{"formula": "intermetallic LaCoZn", "sg": "#189", "case": "(101̄0) facet, 6.1 Å thick film", "xc": "r²SCAN", "work function φ [eV]": 2.64}
{"formula": "Na2OsRuF12", "sg": "C2", "xc": "PBEsol", "mean bond length at the Ru site for 6-fold coordination [Å]": 1.864, "mean bond length at the Os site for 6-fold coordination [Å]": 1.883}
{"formula": "intermetallic VMoMn₄", "sg": "#216", "case": "titanium substituting for manganese (Ti_Mn), 1/16 substitution", "xc": "r²SCAN", "ΔE_sub [eV]": 0.04}
{"formula": "intermetallic BaCa₂Mg", "sg": "#123", "xc": "PBEsol", "K_0 [GPa]": 16}
{"formula": "AlB₂ (aluminum boride)", "sg": "#191", "case": "oxygen substituting for boron (OB), 1/36 substitution", "xc": "r²SCAN", "near-Fermi-level density of states (DOS, window half-width ≈ 0.4 eV) [states/eV per atom]": 0.106}
{"formula": "intermetallic CoNiCu₂", "sg": "#10", "xc": "AM05", "near-Fermi-level density of states (DOS, window half-width ≈ 0.4 eV) [states/eV per atom]": 1.028, "spin polarization around the Fermi energy [%]": -56.84, "maximum spin magnetic moment on a single atom [μB]": 1.456}
{"formula": "Na₄AgCl₅ (sodium silver chloride)", "sg": "#166", "case": "(112̄0) facet, 5.9 Å thick film", "xc": "r²SCAN", "remark": "doubtful: it includes the strain energy of another functional's geometry", "specific surface energy [J/m2]": 0.40}
{"formula": "intermetallic Ba₅ZnIn₂", "case": "(010) slab, roughly 7 angstroms thick, using the ordered phase's crystallographic axes", "xc": "r²SCAN", "near-Fermi-level density of states (DOS, window half-width ≈ 0.2 eV) [states/eV per atom]": 0.772}